First-principles data

antipolar orthorhombic (Pbca) HfO2 with Y on 6.25% of the cation sites, Ti on 3.12% of the cation sites and compensating vacancies on 1.56% of the O sites, stress-free, one quasi-random Hf29Y2TiO63 cell by PBEsol (remark: not checked against measurements) => relative energy with respect to the ferroelectric Pca2_1 phase -13.3 meV per formula unit
ZnGaInO4 in P2/m, defect pair of nitrogen on the oxygen site and an indium vacancy defect (N_O–v_In), Ga and Zn ordered in rows, charge +2, C1 symmetry, local vibrational mode: the 2nd highest of 3, an asymmetric O-N-O stretch by r²SCAN => fractional contribution of the defect's nitrogen atom to the kinetic energy of the mode 0.64, fractional contribution to the kinetic energy of the mode from one oxygen atom located 1.26 Å from the defect nitrogen 0.18, fractional contribution to the kinetic energy of the mode from one oxygen atom located 1.27 Å from the defect nitrogen 0.17
hexagonal BN, molybdenum at an interstitial site (Mo_i) by DD-RSH-CAM (remark: a lower state may be missing; this method missed its lab check) => maximum stable charge state, q_max 3 e, lowest thermodynamically stable charge state -2 e
Si, defect pair of a substitutional tin atom and a silicon self-interstitial (Sn_Si–Si_i), M_tot = 0 μ_B at q = +2, M_tot = 1 μ_B at q = +1 by HISS (remark: one charge is never the lowest (negative U); the carrier changes its orbital on the way; such barriers missed their lab check, and real ones can be far lower) => Marcus barrier for hole capture in charge state +1 0.35 eV
dissociative ionization of gas-phase AsBr2 by electron impact to give AsBr⁺ + Br + 2e⁻ by PBE0-D3(BJ)//ωB97X-D3(BJ) (remark: not checked against measurements) => thermochemical threshold Eth(0 K) 11.45 eV
gaseous BH2(SiMe3)⁺, doublet, rearranged, cation of: (trimethylsilyl)borane by ωB97X-D3(BJ) => B partial atomic charge (Hirshfeld) 0.08 e, Hirshfeld Nα − Nβ for the B atom 0.31
Ni3Ti-type Pd3Hf, structure optimized with r2SCAN by PBEsol + Boltzmann transport with a constant relaxation time (remark: the same calculation in r2SCAN missed its lab check on Hall coefficients for a constant mean free path; a component's sign depends on the scattering that is assumed) => initial slope dρ_H/dB of the ordinary Hall resistivity for B ∥ a at 295 K (negative if electron-like) 11.4 ×10⁻¹⁰ m³/C, low-field ordinary Hall coefficient RH at 295 K for B ∥ c 33.7 ×10⁻¹⁰ m³/C, ordinary Hall coefficient R0 in the weak-field limit at 295 K, averaged over directions (negative for electron-like carriers) 18.8 ×10⁻¹⁰ m³/C
free-standing Hf0.5Zr0.5O2 slab (parent phase: monoclinic P21/c, orientation: (110), cation layers: 8), Hf and Zr planes interleaved one by one, +1.5% applied biaxial strain, both faces bare by one-shot HSE06 on r²SCAN+rVV10 orbitals and geometries (remark: not checked against measurements; the k-mesh can miss a band edge) => surface ionization potential on the side where the vacuum level lies higher 6.80 eV, ionisation potential referenced to the lower of the two faces' vacuum levels 6.77 eV, electron affinity χ on the side with the higher vacuum level 1.53 eV, depth of the conduction band minimum below the lower of the two surface vacuum levels 1.50 eV, calculated VBM–CBM gap (counting any surface states) 5.27 eV
gaseous Mg(NMe2)2, name: bis(dimethylamido)magnesium by ωB97X-D3(BJ) => Mg partial atomic charge (Hirshfeld) 0.71 e, charge per NMe2 ligand (Hirshfeld) -0.35 e
Ga-doped wurtzite Al0.75Sc0.25N with Ga on 16.7% of cation sites, (0001) film, in-plane biaxial strain +3%, a single quasi-random Al28Sc12Ga8N48 configuration, best (lowest) unconstrained path found for reversing P in 48 f.u. by HSE06 on r²SCAN+rVV10 geometries => calculated VBM–CBM gap (at the transition state) 3.80 eV
bare (111) face of copper, reaction SiMe3(NHSiMe3) → hmds* + H* (by N-H scission; SiMe3(NHSiMe3) = hexamethyldisilazane), 0.88 nm² periodic slab, gas held at 10 Pa by transition-state theory on r²SCAN+rVV10 (remark: this method missed its lab check on sticking probabilities; crowded by its periodic images; with estimated vibrations) => log10 of the pre-exponential factor for the reaction from the adsorbed state in s⁻¹ at 250 °C 11.5, common logarithm of the forward reaction rate coefficient (per second, from the adsorbed state) at 250 °C -3.7
gas-phase protolysis Ni(CH2CHCH2)Cp + HI → Ni(CH2CHCH2)I + CpH by CCSD(T)//ωB97X-D3(BJ) (remark: the same calculation in ωB97M-V missed its lab check on transition metals' reaction enthalpies; a large T1 diagnostic) => ΔH of reaction at 298 K 43.5 kJ/mol
the L12 Al3Sc(111) / 8.1 O atoms per nm² / L12 Al3Sc(111) junction, listed from the bottom up, close-packed rows parallel, the two leads aligned by r²SCAN + Landauer transport (remark: this method missed its lab check on sharp joins of pure metals; an idealized interface; a lower structure may exist) => area-specific resistance 2.27 fΩ m², mean electron reflectance 55.0 %, ballistic Landauer conductance per unit area 0.2428 ×10¹⁵ S/m²
GaP, tin on the gallium site (Sn_Ga) by r²SCAN => number of unpaired electrons (q = +1) 0.0, number of unpaired electrons (q = 0) 1
monoclinic ZrO2 in P21/c, iron on the zirconium site (Fe_Zr), ground-state structure at each charge state q by r²SCAN (remark: not checked against measurements) => ΔV_rel (q = -1, EF = EV) -1.6 Å^3, V_rel (q = -1, EF = CBM) -1.7 Å^3
Ti-doped monoclinic HfO2 (P21/c) with 6.25% of cation sites substituted, coherent with the (111) plane of the polar phase at +2% biaxial strain, in its own most stable orientation, one SQS supercell (Hf30Ti2O64) by LDA (remark: not checked against measurements) => εr^S (static, mean) 19.7, ε⊥ at constant strain (long axis ≈55°, twofold axis ≈55° to the film normal, normal within the obtuse monoclinic angle) 20.6, orientationally averaged ε∞ 5.30, smallest eigenvalue of the static εr tensor at zero strain change 15.9, second-largest principal static permittivity at constant strain 21.2, maximum principal static dielectric constant, strain-clamped 22.0
an isolated pair of neutral N and K atoms, lowest electronic state found, relative to the separate atoms by scalar-relativistic Hartree-Fock (remark: not checked against measurements) => pair potential V(r) at r = 0.8 Å 75.70 eV, pair potential V(r) at r = 0.9 Å 44.94 eV, pair potential V(r) at r = 1 Å 27.86 eV, pair potential V(r) at r = 1.1 Å 18.42 eV, pair potential V(r) at r = 1.2 Å 13.16 eV, pair potential V(r) at r = 1.3 Å 10.08 eV
NCCN adsorbed on Mo(110) by RPBE//rev-vdW-DF2 (remark: the same calculation in rev-vdW-DF2 missed its lab check) => ΔEf (vs. NH3(g), CH4(g), H2(g)) 3.34 eV
AlN(0001) with θ(NH2) = 0.75 and θ(NH3) = 0.25 per top-layer Al atom, reaction MoCl5 → MoCl4(NH)* + Cl* (in which its Mo-Cl bond parts, with what it took from the surface in brackets), supercell area of 1.00 nm² by optB88-vdW//r²SCAN+rVV10 (remark: not checked against measurements; other bonds change too; the polar slab has an unscreened field) => reaction energy to the adsorbed products relative to the separated reactants (annealed surface) -2.71 eV
clean CoSi2(111) with the surface stacking sequence Si/Co/Si, surface Co atom (bonded to 7 Si, and to C of the adsorbate; 0.4 Å below the adsorbate-free surface's top heavy atom) beside reacted CF3 (split into CF2 (on Co and Si) and F (on Si)), adsorbed at a surface density of 0.91 × 10¹⁴ per cm² by RPBE ΔSCF on r²SCAN+rVV10 geometries (remark: its lab check passed, but had no case like this; its calibration, in a metal, may not carry over; other products may be lower) => Co 2p3/2 core-level binding energy relative to EF (calibrated against one experimental peak) 778.57 eV
CH3C(CH2)CH2 adsorbed on Si-terminated tetragonal WSi2(112) by optB88-vdW//rev-vdW-DF2 (remark: the same calculation in rev-vdW-DF2 missed its lab check) => formation energy with CH4(g) and H2(g) as reference states 2.23 eV
gas-phase reaction InCl2(Me-amd) → InCl(Me-amd) + Cl, Me-amd: N,N'-dimethylacetamidinato by a collision-limit estimate on ωB97M(2)//PBE0-D3(BJ) (remark: not checked against measurements) => upper limit of log10 k∞ (k∞ in s⁻¹) at 200 °C -26.7, upper limit of log10 k∞ (k∞ in s⁻¹) at 300 °C -19.0, upper limit of log10 k∞ (k∞ in s⁻¹) at 400 °C -13.6
adlayer of ScCp on Sc/Si-terminated ScSi(010) (axes c < a < b), A = 1.6 nm² by optB88-vdW//rev-vdW-DF2 (remark: not checked against measurements; lies above a mixture of thinner and denser layers in rev-vdW-DF2) => average formation energy per adsorbate with respect to solid Sc, CH4 gas and H2 gas, 1.3 adsorbates/nm² 3.97 eV, average formation energy per adsorbate with respect to solid Sc, CH4 gas and H2 gas, 1.9 adsorbates/nm² 3.85 eV
α-quartz SiO2, oxygen vacancy defect (v_O), charge state 0 by r²SCAN (remark: such values missed their lab check; the frozen core may make Si's shifts 10 to 20% too large) => Si 2p binding energy shift relative to defect-free bulk in the initial-state approximation (single atom 1.2 Å from the defect centre) -0.14 eV, Si 2p binding energy shift relative to defect-free bulk in the initial-state approximation (single atom 1.4 Å from the defect centre) -0.15 eV, Si 2p binding energy shift relative to defect-free bulk in the initial-state approximation (single atom 3.4 Å from the defect centre) -0.01 eV, Si 2p binding energy shift relative to defect-free bulk in the initial-state approximation (single atom 3.5 Å from the defect centre) -0.02 eV, Si 2p binding energy shift relative to defect-free bulk in the initial-state approximation (single atom 3.9 Å from the defect centre) 0.11 eV, Si 2p binding energy shift relative to defect-free bulk in the initial-state approximation (single atom 4.0 Å from the defect centre) 0.09 eV
biaxially strained (−1.5%) clean Si(001)-(2×1), neutral In atom on Si's site, surface supercell of 2.29 nm² by r²SCAN+rVV10 => mean length of the In atom's bonds to the host (in the ninth atomic layer) 2.51 Å
an isolated pair of neutral H and Zn atoms, lowest electronic state found by scalar-relativistic r²SCAN => E(next) − E(lowest) for the electron configurations found at R = 0.05 Å 0.19 eV, E(next) − E(lowest) for the electron configurations found at R = 0.07 Å 0.20 eV, E(next) − E(lowest) for the electron configurations found at R = 0.1 Å 0.19 eV, E(next) − E(lowest) for the electron configurations found at R = 0.125 Å 0.21 eV, E(next) − E(lowest) for the electron configurations found at R = 0.15 Å 0.24 eV, E(next) − E(lowest) for the electron configurations found at R = 0.2 Å 0.33 eV
rutile TiO2 with 2 Y for Ti and 1 O vacancy in 8 formula units, lowest arrangement found, (110) film clamped to the lattice of RuO2, space group Cm, the ideal rutile cell's axes a ≤ b by PBEsol (remark: the same calculation in PBEsol on the r2SCAN+rVV10 structure missed its lab check; the rutile cell is partly reconstructed; for one orientation of the dopants) => a-axis high-frequency permittivity ε∞ 5.18, relative permittivity at optical frequencies for E ∥ b 5.47, high-frequency dielectric constant along c 5.83
beta-Si3N4 (0001) with 6.0 OH and 6.0 NH groups per nm², reaction N-H* + MoOF4 → N-MoOF3* + HF, 1.50 nm² periodic slab, gas held at 10 Pa by transition-state theory on rev-vdW-DF2//r²SCAN+rVV10 (remark: this method missed its lab check on sticking probabilities; a lower path may exist; includes a surface proton's move; the slab has a lower form; with estimated vibrations) => common logarithm of the forward reaction rate coefficient (per second, from the adsorbed state) at 250 °C -9.2
AlH2F(ads) → AlHF(ads) + H(ads) on Al-terminated γ-TiAl(110) by harmonic transition-state theory on optB88-vdW//rev-vdW-DF2 (remark: the same calculation in rev-vdW-DF2 missed its lab check on barriers; a bond is so stretched that an adsorbate may be little more than its pieces) => log10 of the forward rate constant in s⁻¹ at 200 °C 11.9, log10 of the forward rate constant in s⁻¹ at 300 °C 12.2, log10 of the forward rate constant in s⁻¹ at 400 °C 12.4
Ru(0001)-(2×2)-O surface (0.25 ML, hcp sites), reaction Ru(EtCp)2 → C14H17Ru* + H* (dissociative adsorption), surface supercell of 1.01 nm² by transition-state theory on rev-vdW-DF2//r²SCAN+rVV10 (remark: r2SCAN+rVV10 missed its lab check on barriers) => log10 of the rate constant in s⁻¹ from the adsorbed state at 100 °C 0.9, log10 of the rate constant in s⁻¹ from the adsorbed state at 200 °C 3.3, log10 of the rate constant in s⁻¹ from the adsorbed state at 300 °C 4.9, log10 of the rate constant in s⁻¹ from the adsorbed state at 400 °C 6.0
the gas-phase dissociative ionization e⁻ + AlH(nBu) → AlH + nBu⁺ (rearranged) + 2 e⁻ by ωB97M-V//ωB97X-D3(BJ) (remark: not checked against measurements) => thermochemical threshold Eth(0 K) 8.59 eV
zinc-blende InP in F-43m, interstitial W by r²SCAN+rVV10 with HSE06 band edges (remark: a lower state may be missing) => 0–0 transition energy for hole capture starting from charge state +1 0.86 eV, reorganisation energy λ for hole capture by a centre of charge +1 0.46 eV, average phonon energy ⟨ħω⟩ for hole trapping at a defect of charge +1 18 meV, lower limit of the Huang-Rhys parameter for hole capture at q = +1 25.6, classical barrier for nonradiative hole capture in charge state +1 0.09 eV, photoluminescence linewidth at room temperature for recombination of a valence-band hole with the defect in charge state +1 0.37 eV